We ran transition-state theory on rev-vdW-DF2//r2SCAN+rVV10 (no better than guessing on published processes) on the initial uptake of bis(tert-butylimido)bis(dimethylamido)molybdenum after the inhibitor bis(dimethylamino)dimethylsilane (100 Pa; a layer with a one-molecule gap in each cell wherever it stays) on bare Mo(110) against amorphous Si<sub>3</sub>N<sub>4</sub> having 4.3 NH<sub>2</sub> and 4.3 NH sites per nm² (partial pressure of the precursor: 10 Pa) (remark: this method missed its lab check on sticking probabilities; first steps on ideal surfaces, not a film's selectivity; one patch of a glass that a learned potential made; the limits are for a further step that takes 1 s or no time; the slab has a lower form; this approach missed its lab check on selectivity; uptake on Mo(110) is rough) and found that its lower limit of log10 of the uptake rate on Mo(110) over that on Si3N4 (150 °C) is 3.0, its lower limit of log10 of the uptake rate on Mo(110) over that on Si3N4 (250 °C) is -0.3, its lower limit of log10 of the uptake rate on Mo(110) over that on Si3N4 (350 °C) is -2.6, its upper limit of log10 of the uptake rate on Mo(110) over that on Si3N4 (150 °C) is 6.9, its upper limit of log10 of the uptake rate on Mo(110) over that on Si3N4 (250 °C) is 6.4 and its upper limit of log10 of the uptake rate on Mo(110) over that on Si3N4 (350 °C) is 5.2.